Simulation summary

Task: estimate the DFT (LDA) result for GaAlP2 (P-4m2) (remark: doubtful: it includes the strain energy of another functional's geometry).
Answer: formation energy referenced to the F-43m phases of GaP and AlP 4.350 meV per atom

Q: What does PET-MAD-S 1.6 (machine-learned potential) give for Ga3AlP4 (P-43m)?
A: The formation energy referenced to the F-43m phases of GaP and AlP is 1.391 meV per atom.